Simulation summary

According to HSE06 ΔSCF on r2SCAN+rVV10 geometries, a Zr atom (in C6H18N3O3Zr; bonded to 3 N, and to 2 O of the surface) of the adsorbed product of the step O-Zr(NMe2)3* + O3 → O-Zr(NMe2)2(NMeCH2-OOOH)* (earlier: Zr(NMe2)4 binds at O-H and loses NMe2 as HNMe2) on hydroxylated monoclinic ZrO2(-111), with 4.5 bridging OH per nm² (coverage 0.75 per nm²) (remark: its lab check passed, but had no case like this; its calibration, in a metal, may not carry over; the product may have lower forms; less sure for a transition metal in a compound) has a core-level Zr 3d5/2 binding energy (from the vacuum level of the adsorbate-free surface, calibrated to one measured line) of 185.41 eV.